DFT results

Formula & Symmetry & System & Functional & Remark & Result \\
\hline
CF3COOH on the bare copper (111) surface & - & 1.14 intact molecules per nm² & r2SCAN+rVV10 & this method missed its lab check & binding energy to the surface (negative if bound) -0.59 eV \\
aqueous [Fe(C3H11N2)(OH)(H2O)4]³⁺ & - & octahedral, sextet, ligand bound by 1 amine N, protonated at amine N; ligand, in any protonation state: 1,3-diaminopropane & ωB97M-V/SMD//B3LYP-D4 with no outer waters & - & HOMO level -10.639 eV; E_LUMO (possibly a diffuse state) -1.377 eV; continuum solvation energy -1758.3 kJ mol⁻¹; dipole moment relative to the centre of mass 20.08 D \\
tetragonal HfSiO4 & I41/amd, #141 & point defect Ta_Hf, μ_i = μ_i(pure element) for every species & HSE06 & a hybrid suits this metal reservoir poorly; not checked against measurements & ΔH_f (E_F = E_VBM + E_g/2) 2.67 eV; ground-state defect charge for E_F − E_V = E_g/2 1 e; E_form at the VBM (q = +1) -0.94 eV; E_form at the VBM (q = 0) 3.84 eV; E_form at the VBM (q = -1) 10.28 eV \\
MoS2 in the monolayer limit & - & one impact of a neutral 25 eV Ar atom, incident along the normal, on a line that passes 0.98 Å from S at the top and 1.12 Å from Mo 1.6 Å below the top, slab at 0 K, at the moment of the greatest force on the projectile & RPBE on r2SCAN geometries & not checked against measurements; one trajectory, not a mean & potential energy referenced to the undisturbed surface and a distant projectile 11.36 eV \\
gas-phase reaction MoCl4(PMe3)2 + SiH4 → MoHCl3(PMe3)2 + SiH3Cl & - & - & PBE0-D3(BJ) & - & imaginary frequency of the transition state (absolute value) 142 cm^-1; Si-H distance of the breaking bond at the TS 1.574 Å; Mo-Cl distance of the breaking bond at the TS 3.245 Å; Mo-H distance of the forming bond at the TS 1.855 Å; Cl-Si distance of the forming bond at the TS 2.735 Å \\
third intermediate in the aqueous cleavage of the Ge-O bond of GeCl3-OGeH3 (a cluster model of GeO2) by OH⁻ & - & 3 further explicit waters, etchant at 1 mol/L, associative path; at this point: adduct & ωB97M-V/SMD//B3LYP-D4 & - & bond order (Wiberg) of the Ge–O linkage to the departing fragment 0.39; intrinsic atomic orbital (IAO) charge on the Ge center 1.33 e; IAO partial charge of the leaving oxygen atom -0.78 e \\
C segregant at the Ta-terminated Mo(110)/WC-type TaN(0001) coincidence interface & - & one impurity atom per 1.05 nm², near-coincidence match of 15:14 surface cells, in-plane rotation 0.4°, misfit accommodated by straining TaN 1.4% and -0.7% & PBEsol & the same calculation in r2SCAN missed its lab check; an idealized interface, with no sites tried inside the TaN & change in Griffith work of interfacial separation per solute atom (Rice-Wang, negative if embrittling), solute on the TaN fracture surface 0.81 eV \\
methylated amorphous SiO2 as a model for SiOCH, with 2.8 Si–CH3 nm⁻² and 1.4 OH nm⁻² & - & tricarbonyl(trimethylenemethane)ruthenium adsorbed on a full inhibitor layer of butyltrihydroxysilane (bound by Si(nBu)(OH)3 → SiC4H11O3* + H*; 2.8 per nm²), less one molecule per cell,, 1.45 nm² surface unit cell & r2SCAN+rVV10 & one patch of a glass that a learned potential made; the slab may have a lower form & nearest-neighbour distance from the molecule's O to inhibitor H 2.15 Å; precursor Ru height above the top non-hydrogen atom of the undisturbed layer -0.7 Å; net molecular charge in the adsorbed state (Bader partitioning) 0.00 e \\
Zr adatom on a free-standing graphene sheet with a C monovacancy edged by 3 N dopants, one on each rim site & - & - & r2SCAN+rVV10 & not checked against measurements; leaving the opening costs more & energy barrier for passing through the monolayer from the landing site 2.00 eV \\
the gas-phase reaction EtCpH → EtCp + H & - & EtCpH: 1-ethylcyclopentadiene & a collision-limit estimate on PBE0-D3(BJ) with Lindemann falloff & not checked against measurements & log10 of the upper-bound rate coefficient in s⁻¹ (300 °C, 100 Pa N2 buffer gas) -12.5 \\
D0a NbNi3 & - & r2SCAN-relaxed structure, a < c < b & r2SCAN+SOC & - & Sharvin conductance per unit area through the (001) plane 0.356 ×10¹⁵ S/m²; Sharvin conductance per unit area through the (100) plane 0.595 ×10¹⁵ S/m²; Sharvin conductance per unit area through the (010) plane 0.651 ×10¹⁵ S/m²; Sharvin conductance per unit area through the (110) plane 0.597 ×10¹⁵ S/m²; Sharvin conductance per unit area through the (101) plane 0.528 ×10¹⁵ S/m²; Sharvin conductance per unit area through the (011) plane 0.528 ×10¹⁵ S/m² \\
antipolar o-HfO2 (Pbca) with 12.5% La cation substitution compensated by 3.12% vacancies on the O sublattice & - & relaxed lattice parameters and positions (zero stress), one Hf28La4O62 SQS, no configurational averaging & r2SCAN & not checked against measurements & energy above the polar orthorhombic phase (Pca2_1) -0.7 meV per formula unit \\